Within r2SCAN meta-GGA, Li2Be3Si [R-3m] is found to have a mass density of 1.73 g/cc, a formation energy ΔE$_{cp}$ relative to the most competing phases of 148 meV atom⁻¹, a cohesion energy of 3.20 eV/atom and a D(E$_{F}$) of 0.14 per eV per atom.

yttrium carbodiimide (Y$_{2}$(CN$_{2}$)$_{3}$) [C2/m, #12] was studied in r²SCAN+D4, where its net magnetic moment μ equals 0.00 μ_B/atom.